Calculated properties

Ti6Ge2Si [P31m], As substituting for Si, 1 in 6 by r2SCAN -> electronic density of states near the Fermi level (within about 0.4 eV) 0.607 states/eV per atom
Ga2 O7 V2 [No. 12], (010) surface, 4.3 Å film by LDA -> maximum site-projected spin moment 0.828 Bohr magnetons
Cl2 F4 Rb2 W1 [No. 12] by PBEsol -> electronic density of states near the Fermi level (within about 0.4 eV) 0.754 states/eV per atom
Sb1 Y2 [No. 139], Si(Sb) defect, 1 in 10 by r2SCAN+D3(BJ)-ATM+SOC (remark: doubtful: it includes the strain energy of another functional's geometry) -> substitution energy 1.0 eV
Ag2 Ti1 [No. 191], (10-11) surface, 6.7 Å film by r2SCAN -> electronic density of states near the Fermi level (within about 0.2 eV) 0.907 states/eV per atom
Cu1 Ir3 Zn4 [No. 139], (100) surface, 8.4 Å film by HSE06 -> WF 4.7 eV
Au5 Ta1 [No. 12], (110) surface, 5.6 Å film by HSE06 -> calculated band-gap energy 0.0 eV
ZnSnGe2O7 [C2], Sb substituting for Sn, 1 in 4 by BEEF-vdW -> calculated maximum bandgap in the neighbourhood of the Fermi energy 2.078 eV, calculated energy separation between the highest filled and lowest empty states 0.000 eV
silver tetrachloroaurate, Pb(Ag) defect in a sheet, 1 in 6 by WC -> WF 6.0 eV
InGaSe3 [C2/m], sheet, 1 layer by rVV10 -> cleavage energy Ecl 0.4 J m-2
Ca1 Cu1 F5 [No. 15], O(F) defect (site 1 of 3), 10% O by SOGGA11 (remark: not the ground state; doubtful: the moment doesn't fit the electron count, so bands are partly filled on this k-mesh) -> net spin magnetization integrated over the cell 3.8 Bohr magnetons, maximum site-projected spin moment 0.875 Bohr magnetons
Cr3 V2 [No. 139], Cr(V)^0 defect, 25-atom cell by HSE06 -> electronic density of states near the Fermi level (within about 0.4 eV) 0.509 states/eV per atom
Ca1 Cl6 Mn1, V(Ca)^0 defect in a sheet, 32-atom cell by WC -> WF 7.2 eV
Eu1 Fe2 Si2 [No. 139], Cr(Fe) defect, 1 in 10 by r2SCAN (remark: doubtful) -> electronic density of states near the Fermi level (within about 0.4 eV) 1.443 states/eV per atom, spin polarization near the Fermi level 55.09 %, net spin magnetization integrated over the cell 40.87 Bohr magnetons, maximum site-projected spin moment 6.742 Bohr magnetons
N2 S1 Te2 Y4 [No. 12] by PET-OMat-S+D3(BJ) (machine-learned potential) -> cell volume per atom 23 Å³/atom
Ag2 Cu5 Ni1 [No. 47], Li(Cu) defect (next to 2 Ag and 10 Cu), 1 in 20 by r2SCAN -> substitution energy -0.3 eV
Pb1 Te3 [No. 129], (100) surface, 11.2 Å film by HSE12 (remark: doubtful: it includes the strain energy of another functional's geometry) -> surface energy 0.2 J m-2
W2Ag2CuAl3 [P4mm], Ti substituting for W (next to 4 Ag, 4 Al and 4 Cu), 1 in 8 by PBEsol -> electronic density of states near the Fermi level (within about 0.4 eV) 0.637 states/eV per atom
Ir3 Mo2 Rh3 [No. 187], Mo(Ir)^0 defect, 24-atom cell by r2SCAN+rVV10+SOC -> electronic density of states near the Fermi level (within about 0.4 eV) 0.659 states/eV per atom
Nb2Mo3WCr2N4 [I4mm] by PBEsol -> total magnetic moment per atom 0.3 Bohr magnetons per atom
Ge1 Li2 Ra1 Se2 Te2 [No. 42] by PET-MAD-S 1.6 (machine-learned potential) -> bulk modulus B0 28 GPa
Mg6 Sr2 Zn3 [No. 189], (10-10) surface, 14.7 Å film by WC (remark: doubtful: it includes the strain energy of another functional's geometry) -> surface energy 0.9 J m-2
S1 Se3 Sn3 [No. 11], 2D sheet, 1 layer by optB86b-vdW -> IP 5.0 eV
Ge1 O6 Pd2 [No. 12], 2D sheet, 1 layer by r2SCAN+D3(BJ) -> directionally averaged hole effective mass (harmonic mean) 3.214 m_e